Calculated properties

compound & space group & case & theory & volume [Å³ per atom] \\
\hline
SnSi5C6 & P3m1 & +0.75% biaxial strain in the (0001) plane & GFN1-xTB (tight binding) & 11.7 \\